| formula | space group | system | functional | remark | result |
|---|---|---|---|---|---|
| Ba2Mg6Sn3 | P-62m | (10-10) surface, 7.6 Å film | PBEsol | - | surface formation energy 0.61 J/m2 |
| La2ScRh4Si3 | C222 | - | r²SCAN | - | N(E) within ~0.4 eV of E_F 0.557 states/eV per atom |
| NbVB2 | #109 | - | r²SCAN+D3(BJ) | - | N(E) within ~0.4 eV of E_F 0.312 states/eV per atom |
| CaCuAs | #187 | neutral O_{i}, 24-atom cell | HSEsol | - | N(E) within ~0.4 eV of E_F 0.182 states/eV per atom |
| LiSb3O4Cl2 | #38 | - | r²SCAN+rVV10 | - | average electron effective mass 0.56 m_0 |
| ZrIn6 | #225 | Ag_{In}, 1 in 24 | HSE06 | - | N(E) within ~0.4 eV of E_F 0.443 states/eV per atom |
| HfTiNbPd (110) surface | #99 | 6.9 Å film | r²SCAN+D3(BJ)-ATM | - | work function Φ 4.17 eV |
| L21 TiCu2Al | - | - | PBEsol+DMFT | - | largest screened d-shell local moment in the paramagnetic phase 0.140 Bohr magnetons; largest instantaneous d-electron local moment 1.661 Bohr magnetons |
| Pb4SSeTe2 | #166 | - | B1WC | - | theoretical width of the largest electronic gap close to E_F 1.104 eV; theoretical gap between the highest occupied and lowest unoccupied levels 1.104 eV |
| Rh7Co2 | #162 | neutral V_{Co}, 27-atom cell | HSE06 | not the ground state | N(E) within ~0.4 eV of E_F 0.770 states/eV per atom; spin polarization around the Fermi energy -12.09 %; total spin magnetic moment of the cell 26.55 Bohr magnetons; maximum site-projected spin moment 2.491 Bohr magnetons |
| ordered CdS0.6Te0.4 (11-20) surface | #160 | 8.6 Å film | HISS | doubtful: it includes the strain energy of another functional's geometry | surface formation energy 0.27 J/m2 |
| RbCrVCl6 | #149 | - | PBEsol | - | volume per atom 27.2 Å3/atom |
| Pt3Ag (11-20) surface | #166 | 5.5 Å film | r²SCAN | - | surface formation energy 1.94 J/m2 |
| ReAuGa2 | #51 | - | PBEsol | - | volume per atom 15.8 Å3/atom |
| Be2CdZn2Se5 | #160 | neutral Se_{i}, 40-atom cell, from the pure elements | PBEsol | - | ΔE_f 1.78 eV |
| Ca2Zn3Al (10-10) surface | #194 | 4.8 Å film | PBEsol | - | surface formation energy 0.86 J/m2 |
| Cs5AgBr4 (110) surface | #139 | 7.2 Å film | HSE06 | - | ionization potential 3.73 eV |
| ordered Si0.5Ge0.375Sn0.125 | #35 | Co_{Si} (next to 1 Ge, 2 Si and 1 Sn), 1 in 16 | r²SCAN+rVV10 | - | total spin magnetic moment of the cell 1 Bohr magnetons; maximum site-projected spin moment 1.080 Bohr magnetons |
| YAgS2 | P2/m | (100) surface, 13.0 Å film | N12 | doubtful: it includes the strain energy of another functional's geometry | surface formation energy 0.26 J/m2 |
| Sc4AgCu2Al | #166 | neutral V_{Al}, 32-atom cell, from the pure elements | PET-OMat-S (machine-learned potential) | - | ΔE_f 1.71 eV |
| BaRh2Si9 | #2 | neutral H_{i}, 48-atom cell, from the pure elements | HSE06 | doubtful: it includes the strain energy of another functional's geometry | ΔE_f 0.66 eV |
| ordered LaSe0.8S0.2 (110) surface | #139 | 6.0 Å film | mBEEF | doubtful: it includes the strain energy of another functional's geometry | surface formation energy 0.41 J/m2 |
| Nb5SiAs2 (101) surface | #140 | 11.4 Å film | r²SCAN+SOC | doubtful: it includes the strain energy of another functional's geometry | surface formation energy 1.84 J/m2 |
| Mg4Hg6Te3S5Se2 | #5 | - | PBEsol | - | volume per atom 27.7 Å3/atom |